Calculated properties

Task: estimate the PET-OMAD-S+D3(BJ) (machine-learned potential) result for Cs2Pb2Br3Cl3 (Fmmm).
Answer: bulk modulus B 24 GPa

Task: estimate the PBE+D3(BJ) result for monoclinic ordered ZrSe1.5S1.5 (#6) (remark: doubtful: the gap is so narrow that the bands may be inverted).
Answer: hole effective mass mh* harmonically averaged over directions 0.356 mₑ